Calculated properties

Crystal; System; Theory; Remark; Result
Si(001)-2×1 with all other surface sites capped by H; "band of the Si-Si stretch of SiH3 bonded to Si (mixed with the motion of the slab's own bonds; one mode per cell) at the reacting site after the step SiH3Cl(g) → SiH3* + Cl* (at the two atoms of one dimer (bare Si and bare Si)), simulation cell of 2.4 nm²"; rev-vdW-DF2; the product may have lower forms; average bond length for the stretching mode 2.346 Å
bare Ru(0001); band of the symmetric C-H stretch of CH3 bonded to C (2 modes per cell) at the reacting site after the step Cu(acac)2 → Cu(acac)* + acac*, 1.0 nm² cell; r²SCAN+rVV10; the product may have lower forms; "average bond length for the stretching mode 1.095 Å; Cartesian IFC between the bonded atoms in the bond direction 29.5 eV/Å²"
(101) surface of low cristobalite (SiO2) carrying 2.4 Me3SiO and 2.4 OH groups per nm²; "band of the symmetric C-H stretch of CH3 bonded to Si (the higher in wavenumber of 2 such; 2 modes per cell) at the reacting site after the step O-H* + HfCl4 → O-HfCl3* + HCl, simulation cell of 1.6 nm²"; GGA-PBEsol; "one of several forms of this termination; the product may have lower forms"; average bond length for the stretching mode 1.103 Å
a-InGaZnO4 (6.9 OH/nm²); "band of the Ga-O stretch of OH bonded to Ga and W (mixed with the antisymmetric W-F stretch of F bonded to W; Ga-F stretch of F bonded to Ga and W; one mode per cell) at the reacting site before the step O-WF5* + H2O → O-WF4(OH)* + HF (earlier: WF6 binds at O-H and loses F as HF), simulation cell of 1.2 nm²"; rev-vdW-DF2; one small patch, and a learned potential made the glass; average bond length for the stretching mode 1.981 Å